| Crystal | Space group | System | Theory | Remark | Result |
|---|---|---|---|---|---|
| MoSi2-type Cr₂Al | - | - | LDA | - | electronic density of states near the Fermi level (within about 0.4 eV) 0.799 states/eV per atom |
| Fe₃Al₂(100) | #43 | 8.6 Å film | GGA-PBEsol | doubtful: the cells may differ in a second way, such as a distortion that only some of them made, so their differences needn't come from the stated change | net magnetization 1.2 μ_B/atom |
| two-layer pseudowollastonite (calcium metasilicate) | - | niobium replacing silicon (site 1 of 2), 1 in 6 | HSE06 | - | unit cell dimension a 11.91 Å; b lattice parameter 6.931 Å; c lattice constant 10.74 Å; mean dopant-site bond length (CN = 4) 1.907 Å; lattice volume change on a per-atom basis 3.477 % |
| RbO₂F₂ | #12 | - | MS-B86bl | doubtful: it includes the strain energy of another functional's geometry | E_form -0.8 eV atom⁻¹ |